Calculated properties

With PBEsol, we obtain for the Ga_{Ge} defect (next to 1 Si and 3 Sn) in ordered Sn0.25Ge0.375Si0.375 [R3m, rhombohedral] (Ga doping level: 16.7%) a lattice parameter along the a axis of 4.066 Å, a c-axis lattice parameter of 40.85 Å, a mean dopant–neighbour distance over the 4 closest atoms of 2.585 Å and a relative change in volume per atom of -0.281 %. With PBEsol, we obtain for In3AlSe4 [I-42m] a lattice parameter along the a axis of 7.943 Å, a c-axis lattice parameter of 6.492 Å, a volumetric mass density of 5.574 g/cm³, a mean nearest-neighbour (NN) spacing of 2.655 Å and an average distance from Al to its 4 nearest neighbors of 2.427 Å. With PBE, we obtain for Ca2SiCO6 [R32, rhombohedral] a lattice parameter along the a axis of 5.264 Å and a c-axis lattice parameter of 16.98 Å. Calculations on GeSiN2O [Cm, monoclinic] with PBE yield a lattice parameter along the a axis of 5.674 Å, a cell length b of 9.168 Å and a c-axis lattice parameter of 5.034 Å.